cleavage of the Si–C bond in Si(OH)3-CH3, a molecular model of low-k organosilicate glass, by the F⁻ ion in water, 6 extra explicit H2O, [etchant] = 1 M, associative pathway
functional: r2SCAN-D4/SMD//B3LYP-D4
remark: this method missed its lab check; the change with temperature is unreliable
log10 k (Eyring, per bond, k in s⁻¹, 80 °C, 1 M etchant): -9.4

reaction of H3O⁺(aq) with the SiO2 model cluster Si(OSiH3)(OH)2-OSiH3 that hydrolyzes the Si–O bond, without additional explicit water molecules, etchant 1 mol L⁻¹, associative route
functional: LC-ωPBE-D3(BJ)/SMD//B3LYP-D4
remark: this method missed its lab check; the change with temperature is unreliable; with so few waters the barrier may be far off
log10 k (Eyring, per bond, k in s⁻¹, 80 °C, 1 M etchant): 0.4
log10 k (Eyring, per bond, k in s⁻¹, 160 °C, 1 M etchant): 1.7

the aqueous cleavage of the Si-O bond of SiF3-OSiH3 (a cluster model of SiO2) by H3PO4 with H3O⁺, 3 further explicit waters, etchant at 1 mol/L, its parts already together, associative path
functional: ωB97M-V/C-PCM//B3LYP-D4
remark: this method missed its lab check; the change with temperature is unreliable; rough, as its top isn't a saddle
log10 of the Eyring rate constant per bond (s⁻¹) at 80 °C and 1 M preassociated etchant: -0.1
log10 of the Eyring rate constant per bond (s⁻¹) at 160 °C and 1 M preassociated etchant: 0.5

aqueous Ta–N bond cleavage by H2O in TaO(OH)2-NHTaO(OH)2 (oxidized Ta nitride surface cluster), 3 extra explicit H2O, pure water, hydrolysis reaction
functional: r2SCAN-D4/SMD//B3LYP-D4
remark: this method missed its lab check; the change with temperature is unreliable; the metal has fewer neighbors than in many solids, so may react far more easily than its film; the metal may hold too few waters; ωB97M-V's barriers on metals are below measured ones; forms with a further bridge, which can be much lower, were left out
log10 of the Eyring rate constant per bond (s⁻¹) in pure water at 80 °C: 6.3

aqueous Sn(OH)-OSnOH + HF + H3O⁺ reaction (Sn–O cleavage, SnO cluster model), 3 more waters included explicitly, 1 mol dm⁻³ etchant with its components already associated, metal first takes up the new ligand
functional: ωB97M-V/C-PCM//B3LYP-D4
remark: this method missed its lab check; the change with temperature is unreliable; rough, as its top isn't a saddle; the metal has fewer neighbors than in many solids, so may react far more easily than its film; the metal may hold too few waters; ωB97M-V's barriers on metals are below measured ones; forms with a further bridge, which can be much lower, were left out
log10 of the Eyring rate constant per bond (s⁻¹) at 80 °C and 1 M preassociated etchant: 7.0

acid hydrolysis of the Si–F bond in Si(SiH3)3–F (a cluster model of halogen-etched silicon) by H3O⁺ in aqueous solution, 4 extra explicit H2O, [etchant] = 1 M, associative pathway
functional: r2SCAN-D4/SMD//B3LYP-D4
remark: this method missed its lab check; the change with temperature is unreliable; rough, as its top isn't a saddle; probably too high, as the hydronium must stay beside the bond
log10 k (Eyring, per bond, k in s⁻¹, 80 °C, 1 M etchant): 0.2
log10 k (Eyring, per bond, k in s⁻¹, 160 °C, 1 M etchant): 1.1

Si nitride Si-N scission by HF (Si(OH)3-NHSiH3 cluster, aqueous phase), without additional explicit water molecules, etchant 1 mol L⁻¹, associative route
functional: ωB97M-V/C-PCM//B3LYP-D4
remark: this method missed its lab check; the change with temperature is unreliable; ωB97M-V's Si-N barriers are far below those from measured etch rates
log10 k (Eyring, per bond, k in s⁻¹, 80 °C, 1 M etchant): 3.9

aqueous-phase oxidation of the Ge-Ge bond of Ge(GeH3)3-GeH3 (Ge cluster model) by H2O2 + HCl, one-step oxidation by 1 molar preassociated etchant with 3 added explicit waters
functional: ωB97M-V/C-PCM//B3LYP-D4
remark: this method missed its lab check; the change with temperature is unreliable; probably too high, as this functional overestimates saddles with a long O-O bond; ωB97M-V's barriers for Ge and SiGe are far above those from measured etch rates
log10 of the Eyring rate constant per bond (s⁻¹) at 80 °C and 1 M preassociated etchant: -11.3

aqueous reaction in which H2O2 combined with NH3 oxidizes the silicon–silicon bond of SiH2F-SiH3 (a molecular model of silicon), stepwise oxidation mechanism, with 3 additional explicit waters, etchant as a preformed complex at 1 M
functional: r2SCAN-D4/SMD//B3LYP-D4
remark: this method missed its lab check; the change with temperature is unreliable
log10 of the Eyring rate constant per bond (s⁻¹) at 80 °C and 1 M preassociated etchant: 8.8

aqueous reaction of water with the SiGe model cluster Si(OH)3-Ge(SiH3)3 that breaks the Si–Ge bond, associative pathway in pure water, 3 extra explicit H2O
functional: PBE0-D3(BJ)/SMD//B3LYP-D4
remark: this method missed its lab check; the change with temperature is unreliable; ωB97M-V's barriers for Ge and SiGe are far above those from measured etch rates
log10 of the Eyring rate constant per bond (s⁻¹) in pure water at 80 °C: 2.6
log10 of the Eyring rate constant per bond (s⁻¹) in pure water at 160 °C: 2.9

the aqueous cleavage of the Si-O bond of Si(NH2)2(OH)-OSiH3 (a cluster model of silicon oxynitride) by H3PO4 with H3O⁺, 3 further explicit waters, etchant at 1 mol/L, its parts already together, associative path
functional: LC-ωPBE-D3(BJ)/SMD//B3LYP-D4
remark: this method missed its lab check; the change with temperature is unreliable; probably overstates the barrier, as another protonated group would leave first
log10 of the Eyring rate constant per bond (s⁻¹) at 80 °C and 1 M preassociated etchant: 5.6
log10 of the Eyring rate constant per bond (s⁻¹) at 160 °C and 1 M preassociated etchant: 6.7

H2O2-induced oxidation in water of the In–Sb linkage in an InCl2(H2O)–SbH2 cluster representing InSb, extra explicit H2O: 3, etchant: 1 mol/L, reaction type: multistep oxidation
functional: ωB97M-V/C-PCM//B3LYP-D4
remark: this method missed its lab check; the change with temperature is unreliable; the metal has fewer neighbors than in many solids, so may react far more easily than its film; the metal may hold too few waters; ωB97M-V's barriers on metals are below measured ones
log10 k (Eyring, per bond, k in s⁻¹, 80 °C, 1 M etchant): -5.4

the aqueous cleavage of the Al-P bond of AlCl2(H2O)-PH2 (a cluster model of AlP) by H3PO4, 3 further explicit waters, etchant at 1 mol/L, a path on which the metal first binds the new group
functional: r2SCAN-D4/SMD//B3LYP-D4
remark: this method missed its lab check; the change with temperature is unreliable; the vibrations don't confirm a saddle; the metal has fewer neighbors than in many solids, so may react far more easily than its film; the metal may hold too few waters; ωB97M-V's barriers on metals are below measured ones
log10 k (Eyring, per bond, k in s⁻¹, 80 °C, 1 M etchant): 7.0
log10 k (Eyring, per bond, k in s⁻¹, 160 °C, 1 M etchant): 8.1

the aqueous cleavage of the Si-Ge bond of SiH(GeH3)(SiH3)-GeH3 (a cluster model of SiGe) by OH⁻, 3 further explicit waters, etchant at 1 mol/L, associative path
functional: LC-ωPBE-D3(BJ)/SMD//B3LYP-D4
remark: this method missed its lab check; the change with temperature is unreliable; ωB97M-V's barriers for Ge and SiGe are far above those from measured etch rates
log10 k (Eyring, per bond, k in s⁻¹, 80 °C, 1 M etchant): 2.4

the aqueous cleavage of the Si-C bond of SiF3-CH2Cl (a cluster model of a low-k film, as made or after a plasma) by HF, 3 further explicit waters, etchant at 1 mol/L, associative path
functional: DLPNO-CCSD(T)/CBS//B3LYP-D4 plus ωB97M-V/SMD solvation
remark: this method missed its lab check; the change with temperature is unreliable
log10 k (Eyring, per bond, k in s⁻¹, 80 °C, 1 M etchant): -9.5

reaction of H3O⁺(aq) with the WO3 model cluster WO2(OH)-OWO2OH that hydrolyzes the W–O bond, explicit solvation by 3 extra waters, 1 molar etchant, hydrolytic mechanism
functional: LC-ωPBE-D3(BJ)/SMD//B3LYP-D4
remark: this method missed its lab check; the change with temperature is unreliable; the metal has fewer neighbors than in many solids, so may react far more easily than its film; the metal may hold too few waters; ωB97M-V's barriers on metals are below measured ones; forms with a further bridge, which can be much lower, were left out
log10 k (Eyring, per bond, k in s⁻¹, 80 °C, 1 M etchant): 6.0
log10 k (Eyring, per bond, k in s⁻¹, 160 °C, 1 M etchant): 6.0

the aqueous oxidation of the Si-H bond of SiF3-H by H2O2 with F⁻, 3 further explicit waters, etchant at 1 mol/L, its parts already together, multistep oxidation
functional: ωB97M-V/C-PCM//B3LYP-D4
remark: this method missed its lab check; the change with temperature is unreliable
log10 of the Eyring rate constant per bond (s⁻¹) at 80 °C and 1 M preassociated etchant: 1.7

the aqueous cleavage of the Si-C bond of Si(OH)3-C6H5 (a cluster model of a low-k film, as made or after a plasma) by acid hydrolysis with H3O⁺, 3 further explicit waters, etchant at 1 mol/L, direct path with no adduct
functional: r2SCAN-D4/SMD//B3LYP-D4
remark: this method missed its lab check; the change with temperature is unreliable; probably too high, as the hydronium must stay beside the bond
log10 k (Eyring, per bond, k in s⁻¹, 80 °C, 1 M etchant): -4.7
log10 k (Eyring, per bond, k in s⁻¹, 160 °C, 1 M etchant): -3.4

the aqueous oxidation of the Si-Ge bond of SiH(OH)2-GeH3 (a cluster model of SiGe) by H2O2 with HCl, 3 further explicit waters, etchant at 1 mol/L, its parts already together, multistep oxidation
functional: ωB97M-V/C-PCM//B3LYP-D4
remark: this method missed its lab check; the change with temperature is unreliable; ωB97M-V's barriers for Ge and SiGe are far above those from measured etch rates
log10 of the Eyring rate constant per bond (s⁻¹) at 80 °C and 1 M preassociated etchant: -0.2

the aqueous cleavage of the Si-O bond of Si(OH)3-OTi(OH)3 (a cluster model of a silicate of Ti) by water, 3 further explicit waters, in pure water, associative path
functional: PBE0-D3(BJ)/SMD//B3LYP-D4
remark: this method missed its lab check; the change with temperature is unreliable; the metal has fewer neighbors than in many solids, so may react far more easily than its film; the metal may hold too few waters; forms with a further bridge, which can be much lower, were left out
log10 of the Eyring rate constant per bond (s⁻¹) in pure water at 80 °C: 1.1
log10 of the Eyring rate constant per bond (s⁻¹) in pure water at 160 °C: 1.5

Ge–Ge bond oxidation in GeH2(GeH3)-GeH3 (a germanium cluster model) by H2O2 in aqueous solution, oxidation by a one-step mechanism, 1 mol dm⁻³ etchant, 6 explicit water molecules added
functional: r2SCAN-D4/SMD//B3LYP-D4
remark: this method missed its lab check; the change with temperature is unreliable; another saddle is lower in this method; ωB97M-V's barriers for Ge and SiGe are far above those from measured etch rates
log10 k (Eyring, per bond, k in s⁻¹, 80 °C, 1 M etchant): -8.7

aqueous cleavage of the Si-As bond of SiF3-AsH2 (a cluster model of arsenic-doped silicon) by F⁻, 3 extra explicit H2O, [etchant] = 1 M, associative pathway
functional: DLPNO-CCSD(T)/CBS//B3LYP-D4 plus ωB97M-V/SMD solvation
remark: this method missed its lab check; the change with temperature is unreliable
log10 k (Eyring, per bond, k in s⁻¹, 80 °C, 1 M etchant): 5.6

wet-etch step in which OH⁻(aq) breaks the Si-Si bond of Si(OH)3-Si(GeH3)3 (cluster model of SiGe), 3 extra explicit H2O, [etchant] = 1 M, associative pathway
functional: r2SCAN-D4/SMD//B3LYP-D4
remark: this method missed its lab check; the change with temperature is unreliable
log10 k (Eyring, per bond, k in s⁻¹, 80 °C, 1 M etchant): 4.1

splitting of the Si–Cl bond in Si(SiH3)3–Cl (a cluster mimicking Si after halogen-based etching) on reaction with HF under aqueous conditions, 4 extra explicit H2O, [etchant] = 1 M, associative pathway
functional: LC-ωPBE-D3(BJ)/SMD//B3LYP-D4
remark: this method missed its lab check; the change with temperature is unreliable
log10 k (Eyring, per bond, k in s⁻¹, 80 °C, 1 M etchant): 4.3